formula	space group	system	method	remark	result
Y<sub>2</sub>Mo<sub>2</sub>Ge<sub>2</sub>C	C2/m	(100) surface, 13.7 Å film	DFT-LDA	-	work function Φ 3.78 eV
Li<sub>2</sub>In<sub>2</sub>STe<sub>3</sub>	C2	bismuth incorporated on the tellurium sublattice (site 1 of 2), 1 in 12	WC	-	total spin magnetic moment of the cell 1 μ_B; highest spin moment of any atom 0.584 μ_B
Ru<sub>5</sub>CuAl<sub>6</sub>	C2/m	silicon incorporated on the aluminum sublattice (next to 6 Al, 2 Cu and 6 Ru), 1 in 12	HSEsol	-	N(E) within ~0.4 eV of E<sub>F</sub> 0.235 states/eV per atom
MgMoN2	P63/mmc	Ga substituting for Mo, 12.5% Ga	HSE06 hybrid DFT	-	theoretical maximum bandgap in the neighbourhood of the Fermi energy 0.318 eV; theoretical E<sub>gap</sub> (HOMO-LUMO) 0.000 eV
ilmenite nickel titanate	R-3	phosphorus incorporated on the oxygen sublattice, 1 in 24	N12	not the ground state; doubtful: the moment doesn't fit the electron count, so bands are partly filled on this k-mesh	total spin magnetic moment of the cell 14.78 μ_B; highest spin moment of any atom 1.467 μ_B
rock-salt scandium monosulfide	Fm-3m	zinc incorporated on the scandium sublattice, 1 in 16	DFT (PBEsol)	-	a 5.149 Å; doped-site bond distance d<sub>avg</sub>, averaged over the 6 nearest neighbours 2.515 Å; change in cell volume per atom 0.125 %
HfTiSnS6	Cm	-	r²SCAN+D3(BJ)	-	theoretical maximum bandgap in the neighbourhood of the Fermi energy 0.761 eV; theoretical E<sub>gap</sub> (HOMO-LUMO) 0.761 eV
Cd<sub>3</sub>HgS<sub>3</sub>Se	Cm	(010) surface, 6.3 Å film	vdW-DF2	-	ionization energy 6.20 eV
PbCd<sub>3</sub>Se<sub>2</sub>TeS	Fmm2	-	HSE06 hybrid DFT	-	theoretical band-gap energy 1.54 eV
Mo<sub>2</sub>Pd<sub>3</sub>	I4/mmm	(101) surface, 8.1 Å film	DFT-LDA	-	N(E) within ~0.2 eV of E<sub>F</sub> 1.065 states/eV per atom
Ba<sub>2</sub>YInAg<sub>2</sub>S<sub>2</sub>Se<sub>4</sub>	C2/m	-	r2SCAN meta-GGA	-	formation energy per atom -1.49 eV atom⁻¹
TiW<sub>2</sub>	I4/mmm	(001) surface, 9.5 Å film	DFT-LDA	-	N(E) within ~0.2 eV of E<sub>F</sub> 1.639 states/eV per atom
Pt<sub>3</sub>Te<sub>8</sub>	R-3	(0001) surface, 3.6 Å film	HISS	doubtful: it includes the strain energy of another functional's geometry	E<sub>surf</sub> 0.23 J/m2
Al<sub>2</sub>BP<sub>3</sub>	Imm2	(100) surface, 7.2 Å film	DFT-LDA	-	ionization energy 5.71 eV
Sr3GeN3	R-3	P substituting for Ge, 1 in 6	r²SCAN+D3(BJ)	-	total spin magnetic moment of the cell 0.997 μ_B; highest spin moment of any atom 0.016 μ_B
BTeS	P-1	-	HSE06+D3	-	conduction-band effective mass 0.42 m_e